Simulation summary

Crystal & Space group & Functional & Modulus of rigidity (G) [GPa] & Modulus of elasticity [GPa] \\
\hline
AgMgCl3 & R-3 & r2SCAN+rVV10 & 10 & 27 \\